First-principles data

1. bare Mo(110) surface, reaction Mo(NtBu)2(NMe2)2 → Mo(NtBu)2(NMe2)* + NMe2* (Mo(NtBu)2(NMe2)2 = bis(tert-butylimido)bis(dimethylamido)molybdenum), 1.54 nm² cell: RPBE//r2SCAN+rVV10 (remark: not checked against measurements) reaction energy (from the separated reactants to the adsorbed products, with the surface annealed) -1.51 eV
2. CH₂C(C)C(C)CH₂O* → CH₂C(C)C(C)CH₂* + O* on Ru(0001): rev-vdW-DF2 (remark: not checked against measurements) reaction energy (each species adsorbed separately) -1.21 eV
3. amorphous SiO₂ with 4.1 OH/nm², reaction O-H* + Ru(tmm)(CO)3 → O-Ru(CO)3(tmm·H)* (Ru(tmm)(CO)3 = tricarbonyl(trimethylenemethane)ruthenium) at a full inhibitor layer of (3-aminopropyl)triethoxysilane (bound by APTES + H* → SiC7H18NO2* + C2H6O; 1.4 per nm²), 1.45 nm² cell: r2SCAN+rVV10 (remark: not checked against measurements; one patch of a glass that a learned potential made; the slab has a lower form) reaction energy (from the separated reactants to the adsorbed products) 0.27 eV
4. bond cleavage in CH₃N* yielding CH₂N* and H* on the Mo/N-terminated (001) facet of β-phase Mo₂N: optB88-vdW//rev-vdW-DF2 (remark: not checked against measurements) reaction energy (each species adsorbed separately) -0.10 eV
5. Ir(111) whose terrace holds 8.8 F atoms per nm², etch step *IrF4 + *F → IrF5(g) (the Ir is an adatom, and takes F from the terrace), 1.02 nm² cell: rev-vdW-DF2//r2SCAN+rVV10 (remark: not checked against measurements; its electronic state is in doubt; the initial surface has a lower form; the open-shell product is less sure) reaction energy (to the separated products) 3.24 eV
6. W(110) clean surface, reaction SiH3* → SiH2* + H* (further dissociation; following SiH4 → SiH3* + H*; the grafted Si is bonded to three W of the surface), 1.13 nm² cell: RPBE//r2SCAN+rVV10 (remark: not checked against measurements) reaction energy -0.36 eV
7. SiCl₂CH₃* → SiClCH₃* + Cl* on the Si-terminated C54-TiSi₂(111) surface: rev-vdW-DF2 (remark: not checked against measurements) reaction energy (each species adsorbed separately) 0.04 eV
8. CH₂C(O)CCHCHC* → CHC(O)CCHCHC* + H* on Rh(211): optB88-vdW//rev-vdW-DF2 (remark: not checked against measurements) reaction energy (each species adsorbed separately) 0.13 eV
9. bare Cu(111), reaction [C5H9O2]* + HfCl4 → Cl* + [C5H9O2]HfCl3* at a full inhibitor layer of pivalic acid (bound by tBuCOOH → C5H9O2* + ½ H2; 3.4 per nm²), 1.48 nm² cell: rev-vdW-DF2//r2SCAN+rVV10 (remark: not checked against measurements; a chelated product may be lower; a product has no bond to the surface, and might desorb) reaction energy (from the separated reactants to the adsorbed products) -0.66 eV